DFT results

When interstitial B in diamond cubic Si (Fd-3m) (charge +1) is calculated with HSE (remark: from a small supercell, whose images affect the defect strongly), the distance between B and its nearest Si neighbour is 2.01 Å, the radial force constant of the shortest B–Si pair is 8.8 eV/Å², the B–Si distance to the 2nd nearest Si atom is 2.09 Å, the B–Si stretching force constant for the 2nd nearest Si atom is 6.4 eV/Å², the 3rd to 5th shortest B–Si interatomic distance is 2.25 Å and the spring constant for stretching between boron and the 3rd to 5th closest silicon atoms is 2.3 eV/Å².